- acetic acid adsorbed on amorphous SiO2 with 4.1 OH per nm², molecularly adsorbed at 0.69 per nm²: HSE06-D3//r2SCAN+rVV10 (remark: the same calculation in r2SCAN+rVV10 missed its lab check; one small patch, and a learned potential made the glass; the surface is metastable, as it has a lower form) adsorption energy (negative if bound) -1.12 eV
- AlMe2Cl adsorbed on Si(111), with one F on each top Si atom, coverage 0.87 per nm², intact: RPBE-D3//r2SCAN+rVV10 (remark: not checked against measurements; an idealized termination; counts from the monomer, though the vapour can be largely dimers; at best metastable, as a reacted form is lower in r2SCAN+rVV10) adsorption energy (negative if bound) -0.24 eV
- chd adsorbed on Si-terminated tetragonal WSi2(112), chd: 1,3-cyclohexadiene: optB88-vdW//rev-vdW-DF2 (remark: the same calculation in rev-vdW-DF2 missed its lab check) adsorption energy (negative if bound) -2.14 eV, formation energy (against CH4(g) and H2(g)) 4.37 eV
- MoO2Cl2/m-HfO2(001) (clean surface), molecularly adsorbed at 0.95 per nm²: ωB97M-V//r2SCAN+rVV10 (remark: not checked against measurements; partly dissociated, with a bond stretched by over 18%; the surface is metastable, as it has a lower form; at best metastable, as a reacted form is lower in r2SCAN+rVV10; a bond of the surface opens) adsorption energy (negative if bound) -3.91 eV
- Si(OEt)4 adsorbed on hydroxylated α-Al2O3(0001), with 15.3 bridging OH per nm², molecularly adsorbed at 0.73 per nm²: HSE06-D3//r2SCAN+rVV10 (remark: not checked against measurements) adsorption energy (negative if bound) -1.21 eV
- Cr(CO)6 adsorbed at the bare (100) facet of TiN, molecularly adsorbed at 0.86 per nm²: r2SCAN+rVV10 (remark: this method missed its lab check) adsorption energy (negative if bound) -1.76 eV
- HfF4 on the Ru(0001) surface covered by one monolayer of H occupying fcc threefold hollows, molecularly adsorbed at 0.99 per nm²: r2SCAN+rVV10 (remark: not checked against measurements) adsorption energy (negative if bound) -0.44 eV
- CF2 adsorbate on a clean TiO2(101) substrate (anatase phase), molecularly adsorbed at 0.86 per nm²: r2SCAN+rVV10 (remark: not checked against measurements; at best metastable, as a reacted form is lower in r2SCAN+rVV10) adsorption energy (negative if bound) -1.61 eV